Mo3Al (Pm-3n) (Cr3Si-type structure, in tension along [111], other stresses relaxed) was studied in DFT-r2SCAN, where its length of the most stretched Mo–Al bond at 0% tensile strain equals 2.765 Å, its length of the most stretched Mo–Al bond at 1% tensile strain equals 2.777 Å, its length of the most stretched Mo–Al bond at 2.5% tensile strain equals 2.795 Å, its length of the most stretched Mo–Al bond at 5% tensile strain equals 2.827 Å, its length of the most stretched Mo–Al bond at 7.5% tensile strain equals 2.861 Å and its length of the most stretched Mo–Al bond at 10% tensile strain equals 2.895 Å.